We ran r²SCAN+rVV10 on normal spinel Al2MgO4 and found that its shear elastic modulus is 107 GPa and its tensile modulus is 272 GPa. When it is measured, the shear modulus is 108.3 GPa (spinel, single crystal, 298 K, natural crystal, isotropic Hashin-Shtrikman average of single-crystal constants, rectangular parallelepiped resonance) and the Young's modulus is 260 GPa (spinel, 298 K). When MnNi3Sc2 [P6_3/mmc] is calculated with r2SCAN, the shear elastic modulus is 64 GPa and the tensile modulus is 166 GPa. When Ta2W [I4/mmm] is calculated with r2SCAN, the shear elastic modulus is 62 GPa and the tensile modulus is 172 GPa. We ran r2SCAN on BaP3 [C2/m] and found that its shear elastic modulus is 26 GPa and its tensile modulus is 66 GPa. We ran r²SCAN+rVV10 on H6Na2O6Pt [R-3] and found that its shear elastic modulus is 20 GPa and its tensile modulus is 50 GPa. We ran r²SCAN+D4 on AsSSi [P-1] and found that its shear elastic modulus is 13 GPa and its tensile modulus is 32 GPa. When L12 Al3Y is calculated with r2SCAN, the shear elastic modulus is 71 GPa and the tensile modulus is 166 GPa. We ran PBEsol on Bi24V2O41 [P222] and found that its shear elastic modulus is 29 GPa and its tensile modulus is 73 GPa.